Computed values

## amorphous In-Ga-Zn oxide (In:Ga:Zn = 2:1:2), 28 Zn atoms, defect-free, quenched sample 5
r²SCAN results
remark: such values missed their lab check; a learned potential made the glass
overall mean magnitude of the ⁶⁷Zn NMR quadrupolar coupling C_Q: 20.8 MHz
magnitude of the ⁶⁷Zn quadrupole coupling constant C_Q averaged over the 23 atoms with 4 O nearest neighbors: 22.2 MHz
magnitude of the ⁶⁷Zn quadrupole coupling constant C_Q averaged over the 5 atoms with 5 O nearest neighbors: 14.2 MHz

## amorphous oxide of In and Zn in the atomic ratio 1:1, 36 Zn atoms, non-defective cell, melt-quench realization 6
r²SCAN results
remark: such values missed their lab check; a learned potential made the glass
overall mean magnitude of the ⁶⁷Zn NMR quadrupolar coupling C_Q: 22.3 MHz
magnitude of the ⁶⁷Zn quadrupole coupling constant C_Q averaged over the 30 atoms with 4 O nearest neighbors: 23.3 MHz
magnitude of the ⁶⁷Zn quadrupole coupling constant C_Q averaged over the 5 atoms with 5 O nearest neighbors: 19.5 MHz

## amorphous mixed oxide of indium, gallium and zinc in the atomic proportions 3:1:1, defect-free
r²SCAN results
remark: such values missed their lab check; a learned potential made the glass
maximum mean magnitude of the ⁶⁷Zn nuclear quadrupole coupling constant C_Q over 8 quenched samples: 25.2 MHz
1σ configurational spread of the mean ⁶⁷Zn quadrupole coupling magnitude C_Q among 8 quenched configurations: 2.1 MHz
gallium-71 mean absolute C_Q (average of 8 quenched samples): 16.9 MHz
gallium-71 mean absolute C_Q (min of 8 quenched samples): 15.4 MHz
mean size of the quadrupole coupling C_Q of ⁷¹Ga, highest of 8 quenched samples: 19.9 MHz
1σ spread of the average magnitude of the ⁷¹Ga nuclear quadrupole coupling constant (C_Q) over 8 quenched structures: 1.5 MHz

## amorphous In-Ga-Zn oxide (In:Ga:Zn = 1:3:6), 42 Zn atoms, defect-free, quenched sample 8
r²SCAN results
remark: such values missed their lab check; a learned potential made the glass
overall mean magnitude of the ⁶⁷Zn NMR quadrupolar coupling C_Q: 23.6 MHz
magnitude of the ⁶⁷Zn quadrupole coupling constant C_Q averaged over the 3 atoms with 3 O nearest neighbors: 53.7 MHz
magnitude of the ⁶⁷Zn quadrupole coupling constant C_Q averaged over the 36 atoms with 4 O nearest neighbors: 21.4 MHz
magnitude of the ⁶⁷Zn quadrupole coupling constant C_Q averaged over the 3 atoms with 5 O nearest neighbors: 20.9 MHz